Calculated properties

| formula | symmetry | system | theory | remark | result |
|---|---|---|---|---|---|
| C30H15IN9 | P1 | at 2 GPa | rVV10 | - | largest atomic spin magnetic moment 0.012 μ_B |
| CuZnGa2In2O8 | Pm | under uniaxial strain of +1% in the [010] direction | HSE06 | - | largest atomic spin magnetic moment 0.773 μ_B |
| CrCsTe2 | R3m | under biaxial strain of +1% in the (0001) plane | PBEsol+SOC | - | largest atomic spin magnetic moment 3.101 μ_B; max. abs. orbital moment on a single atom 0.034 μ_B |
| CrLa2MgO6 | R-3 | under biaxial strain of +1.6% in the (0001) plane | HSE12s | - | largest atomic spin magnetic moment 2.014 μ_B |
| Fe4S5 | Cmcm | - | HSE06 | doubtful: the result may owe much to the strain of another method's geometry | largest atomic spin magnetic moment 3.073 μ_B |
| Co2PdSiO4 | Fmm2 | - | r²SCAN | - | largest atomic spin magnetic moment 2.539 μ_B |
| Cs2RbFeF6 | I4/m | spins alternating (001) planes | HSE06 | - | largest atomic spin magnetic moment 4.346 μ_B |
| Y3MoSe6 | R-3 | - | r²SCAN | doubtful: a missing or small moment may come from starting with too little spin, or none | largest atomic spin magnetic moment 0.001 μ_B |
| FePd4Au | Pmmm | spins up-down-up-down | WC | - | largest atomic spin magnetic moment 3.209 μ_B; energy difference E − E(ferromagnetic start) 89.85 meV per Fe atom |
| Cu2YMnSe4 | I-42m | - | HSE06 | - | largest atomic spin magnetic moment 4.245 μ_B |
| TlMoOCl4 | C2 | +3% strain along the [001] axis, no transverse cell relaxation | HSE06 | - | largest atomic spin magnetic moment 0.865 μ_B |
| SeO4 | C2/c | - | rVV10 | not the ground state | largest atomic spin magnetic moment 0.472 μ_B |